Computed values

Crystal, Symmetry, Functional, Remark, Result
PdAlO₂, R-3m, DFT (PBE), -, calculated band gap 0.00 eV
TbPo, P-6m2, DFT (r2SCAN), 4f moments left out, largest atomic moment 0.32 μB; magnetisation 0.15 T; size of the spin polarisation at Fermi level 17 %; lead of parallel spins over the best other order 9.1 meV per magnetic atom